Simulation summary

[ωB97X-D3(BJ)] gas-phase oxidative addition Cu(hfac) + H2O → CuH(hfac)(OH), hfac: hexafluoroacetylacetonate (remark: a species has a lower, rearranged form): Hirshfeld charge on Cu in the product = 0.60 e
[ωB97X-D3(BJ)] CuH(acac)(CH3) formation from Cu(acac) and CH4 via gas-phase oxidative addition, acac: acetylacetonate (remark: a species has a lower, rearranged form; a species is a high-lying triplet, not what would really form): Hirshfeld charge on Cu in the product = 0.50 e